Computed values

Compound	Space group	Case	Method	Remark	ΔE relative to P213 [meV/atom]
stishovite (SiO2)	-	-	PBE+D3(BJ)	-	1.41
RuGe (ruthenium germanide)	P6_3/mmc, No. 194	initially wurtzite	PBE	-	513.1
CsCl-type FeSi	-	-	r2SCAN	doubtful: it includes the strain energy of another functional's geometry	12.97
RuSi (ruthenium silicide)	Fm-3m, No. 225	-	PW91	doubtful: it includes the strain energy of another functional's geometry	627.6
CsCl-type CoSi	Pm-3m	-	LDA	doubtful: it includes the strain energy of another functional's geometry	215.4